First-principles data

At the LDA (VWN) level, Ni4N (space group Pm-3m) (-0.5% biaxial strain in the (110) plane) shows a net magnetization of 0.23 Bohr magnetons per atom. According to PBE+D3(BJ), In3GaSe4 (space group P3m1) (ε_[1-100] = -0.75%, uniaxial) has a mean transverse strain ε_trans of 0.191 %.